Simulation summary

According to DFT (LDA), LaAuZnGa2 (I-4m2) has an average volume per atom of 19.2 Å3/atom.